Mg3CdSSeTe2 (Cm), at 1 GPa / DFT-PBEsol (remark: without LO-TO splitting) / highest zone-center phonon frequency: 321 cm⁻¹
monoclinic MgHgS$_{2}$ (#8) / DFT-PBEsol (remark: without LO-TO splitting) / highest zone-center phonon frequency: 339 cm⁻¹
hexagonal SrNiP (#187) / HISS (remark: without LO-TO splitting) / highest zone-center phonon frequency: 338 cm⁻¹
tetragonal SnSi$_{5}$ (#119) / WC (remark: without LO-TO splitting) / highest zone-center phonon frequency: 484 cm⁻¹
monoclinic Mg$_{2}$Zn$_{3}$O$_{5}$ (#8) / MACE-MPA-0 (machine-learned potential) (remark: without LO-TO splitting) / highest zone-center phonon frequency: 548 cm⁻¹
orthorhombic La$_{3}$P$_{2}$Se (#71) / DFT (r2SCAN) (remark: without LO-TO splitting) / highest zone-center phonon frequency: 257 cm⁻¹
rhombohedral Nb$_{2}$AlC (#166), +1.5% biaxial strain parallel to (0001) / hybrid DFT (HSE06) (remark: without LO-TO splitting) / highest zone-center phonon frequency: 657 cm⁻¹
LaCu2HgSi (I4mm) / PET-OMat-S (machine-learned potential) (remark: without LO-TO splitting) / highest zone-center phonon frequency: 308 cm⁻¹